Computed values

Compound	System	Method	Remark	Molecular ΔE_ads (negative for binding) [eV]
amorphous Al₂O₃ bearing 7.2 fluorine atoms per square nanometer	bis(ethylcyclopentadienyl)ruthenium adsorbed on a full inhibitor layer of aniline (bound by aniline → aniline*; 0.9 per nm²), A = 1.11 nm² per cell	rev-vdW-DF2//r2SCAN+rVV10	not checked against measurements; one patch of a glass that a learned potential made; the slab has a lower form	-0.78
a-HfO₂ (6.7 OH/nm²)	ZrCl4 adsorbed on a full inhibitor layer of butanethiol (bound by BuSH + OH* → C4H9S* + H2O; 3.3 per nm²), A = 1.19 nm² per cell	rev-vdW-DF2//r2SCAN+rVV10	not checked against measurements; includes a rearrangement of the surface; one patch of a glass that a learned potential made	-1.30
amorphous WO₃ with 4.1 OH/nm² (native-oxide model for W) after O-H* + MoCl₅ → O-MoCl₄* + HCl	H2 adsorbed, A = 1.46 nm² per cell	r2SCAN+rVV10	not checked against measurements; one patch of a glass that a learned potential made; the precursor's own reaction is doubtful	-0.03
clean Ge(100)-p(2×2) with buckled dimers	Si2H6 adsorbed, A = 1.28 nm² per cell	optB88-vdW//r2SCAN+rVV10	not checked against measurements	-0.56